Computed values

r2SCAN+rVV10 predicts that a C atom (in C3H9Si; bonded to 3 H and Si; one of 3 alike) of the adsorbed product of the step SiMe3(NMe2) → SiMe3* + NMe2* on siloxane-bridged α-quartz SiO2(0001), bare (coverage 0.70 per nm²) (remark: the product may have lower forms) has a C–H bond length of 1.09 Å, a C–Si bond length of 1.86 Å and a height above the topmost non-hydrogen atom of the adsorbate-free surface of 2.8 Å.